First-principles data

With RPBE ΔSCF on r2SCAN+rVV10 geometries, we obtain for a surface Mo atom (bonded to 10 Mo, and to 2 C of the adsorbate; 0.1 Å above the adsorbate-free surface's top heavy atom; one of 3 alike) beside the adsorbed product of the step CoCp2 → Co(C5H5)* + C5H5* on clean Mo(110) surface (adsorbed at a surface density of 0.89 × 10¹⁴ per cm²) (remark: its lab check passed, but had no case like this; the product may have lower forms) an E$_{B}$(Mo 3d5/2) (E$_{F}$ = 0, calibrated to one experimental line) of 227.81 eV and a Mo 3d5/2 binding energy shift relative to the substrate peak of -0.09 eV.